First-principles data

| Crystal | Space group | Theory | Remark | Energy of mixing from ZrS and ZrSe in the I41md structure [meV/atom] |
|---|---|---|---|---|
| monoclinic ordered ZrSe0.5S0.5 | Pc | HSE03 | doubtful: it includes the strain energy of another functional's geometry | 25.10 |